[r2SCAN+rVV10] L11 PtCu: bulk modulus B_0 = 229 GPa
[r2SCAN+rVV10] chalcopyrite ZnSiSb2: bulk modulus B_0 = 60 GPa
[r2SCAN] Na2ZnSiTe4 (I-42m): bulk modulus B_0 = 24 GPa
[r2SCAN] MgCr2Te4 (Fd-3m): bulk modulus B_0 = 52 GPa
[r2SCAN] CaIn2N2 (R-3m): bulk modulus B_0 = 106 GPa
[r2SCAN+rVV10] K2MgSnTe4 (I-42m): bulk modulus B_0 = 21 GPa
[r2SCAN] Ta3GaSi (Cmmm): bulk modulus B_0 = 212 GPa
[r2SCAN] HgGa4As4S (Cm): bulk modulus B_0 = 68 GPa
[r2SCAN] Na3AlP2 (Ibam): bulk modulus B_0 = 30 GPa
[r2SCAN+U+rVV10] honeycomb layered Na3Co2SbO6: bulk modulus B_0 = 117 GPa
[r2SCAN] Sc5Sb4S (I4/mmm): bulk modulus B_0 = 73 GPa
[r2SCAN] Pd3Ag4 (Immm): bulk modulus B_0 = 135 GPa